Calculated properties

compound, space group, theory, volume [Å³/atom]
La2CF2, P-3m1, DFT-PBEsol, 18